DFT results

formula	symmetry	method	result
monoclinic Ni<sub>5</sub>Be<sub>4</sub>P	No. 12	r2SCAN	mass density 6.58 g cm⁻³; decomposition energy (negative if stable) 32 meV atom⁻¹; cohesive energy of the solid 4.62 eV atom⁻¹; DOS at E<sub>F</sub> 0.48 per eV per atom
trigonal WB<sub>2</sub>PSe<sub>3</sub>	No. 164	r2SCAN+rVV10	V/N 16.8 Å^3/atom